Computed values

Within harmonic transition-state theory on r²SCAN+rVV10//rev-vdW-DF2, the reaction cyclo[C(CH2CH3)CH2CHCHCHCH]* → PhEt* + H* on Ru(10-11) (PhEt: ethylbenzene) (remark: the same calculation in rev-vdW-DF2 missed its lab check on barriers) is found to have a log10(k$_1$/s⁻¹), forward step, T = 200 °C of 11.0, a log10(k$_1$/s⁻¹), forward step, T = 300 °C of 11.4, a log10(k$_1$/s⁻¹), forward step, T = 400 °C of 11.7 and a 300 °C reverse rate constant per site at unit coverages, log10(k/s⁻¹) of 2.5.